Simulation summary

tetragonal Al4Si (I4/m), (100)-oriented surface, 12.5 Å film by r²SCAN → density of states within about 0.2 eV of the Fermi level 0.359 states/eV per atom
orthorhombic TaPt (Pmma) by GGA-PBEsol → density of states within about 0.2 eV of the Fermi level 0.775 states/eV per atom, mean Fermi velocity 4.100 10⁵ m/s, shear modulus (Hill average) 119.6 GPa, Young's modulus (Hill average) 312.7 GPa, Poisson's ratio (Hill average) 0.307, longitudinal speed of sound in a polycrystal 4.682 km/s
rhombohedral ordered Hf0.75Ti0.25Te2 (R-3m), two-dimensional structure, 3 layers by HSE06+D3(BJ) (remark: doubtful) → density of states within about 0.2 eV of the Fermi level 0.130 states/eV per atom
tetragonal CoIn2 (I4/mcm), (101)-oriented surface, 6.3 Å film by GGA-PBEsol → density of states within about 0.2 eV of the Fermi level 0.753 states/eV per atom, spin polarisation near the Fermi level -13.14 %
tetragonal CuAu5Sn4 (I4), (110)-oriented surface, 5.9 Å film by r²SCAN (remark: doubtful) → density of states within about 0.2 eV of the Fermi level 0.362 states/eV per atom
tetragonal Cu7GaSi2 (I4/mmm), (100)-oriented surface, 7.9 Å film by HSE → density of states within about 0.2 eV of the Fermi level 0.276 states/eV per atom
V3Ni2 (I4/mmm) by r²SCAN → density of states within about 0.2 eV of the Fermi level 0.889 states/eV per atom
orthorhombic SrPtGa3 (Cmcm), (100)-oriented surface, 12.6 Å film by GGA-PBEsol (remark: doubtful) → density of states within about 0.2 eV of the Fermi level 0.382 states/eV per atom